ordered ScZrSi<sub>0.5</sub>Ge<sub>1.5</sub>As<sub>2</sub> (space group #42) / r²SCAN / mean Si–neighbor distance (8 nearest neighbors): 2.766 Å